[SevenNet-l3i5+D3(BJ) (machine-learned potential)] rhombohedral Cd4Mg3S2Se5 [R3m], (11-20)-plane biaxial strain: +2.4%, cell clamped out of plane: elastic strain energy = 11.79 meV/atom, average of the two in-plane principal stresses (tension taken as positive) = 3.583 GPa